Computed values

Crystal; Symmetry; Case; Theory; Result
MoLi3O3F3; R3, #146; +2% equibiaxial strain in (0001); r2SCAN meta-GGA; ε_⊥ (normal to the (0001) plane) -0.951 %
BaCaSn; Pnma; -; DFT (PBEsol); average volume per atom 37 Å^3/atom